DFT results

r2SCAN run on NiCoTe2 (P-3m1), no spin finished: density = 8.71 g/cm³, cohesive energy = 3.52 eV/atom, states at Fermi level = 0.67 per eV per atom